Simulation summary

compound, case, method, remark, "avg. Sc Born effective charge (BEC, aa component) [e]", average Sc Born charge Z* parallel to b [e], site-averaged BEC of Sc along c [e], "avg. O Born effective charge (BEC, aa component) [e]", average O Born charge Z* parallel to b [e], site-averaged BEC of O along c [e]
"(Sc_Mg)_1(Li_Mg)_1 in rock-salt MgO, 16-f.u. cell", "lowest-energy configuration found, zero stress, space group I4/mmm, pseudocubic axes with a ≤ b ≤ c", PBEsol on r²SCAN+rVV10 geometries, not checked against measurements, 3.52, 3.52, 3.51, -2.02, -2.02, -2.02